First-principles data

According to HSE06 hybrid DFT, Hf4NbVGe4 (space group P4/m) has a bulk modulus of 160 GPa.

According to PET-OMAD-S (machine-learned potential), Al2SiTe (space group I-42d) has an E_f of -0.1 eV per atom.